| Crystal | Space group | Method | Result |
|---|---|---|---|
| Al2CoLa5 | Pbam | r2SCAN | unscreened free-carrier plasma energy ħω_p 2.09 eV; lowest bare plasma energy over all polarisations 1.78 eV; ħω of the lowest plasmon 11.77 eV; plasmonic figure of merit −ε′/ε″ at 633 nm 0.11; solar absorptance α_s (opaque) 40 %; visible light transmittance of a 10 nm film 21 % |
| GaIrCu2 | F-43m | r2SCAN | unscreened free-carrier plasma energy ħω_p 6.82 eV; ħω of the lowest plasmon 15.19 eV; plasmonic figure of merit −ε′/ε″ at 633 nm 0.41; solar absorptance α_s (opaque) 33 %; visible light transmittance of a 10 nm film 30 %; mean imaginary part of the interband dielectric function from 800 to 2500 nm 23 |